r2SCAN meta-GGA predicts that Ag substituting for Cd (site 2 of 3) in MgCdS2 (P3m1) (1 in 9) has a substitution energy of 2.33 eV.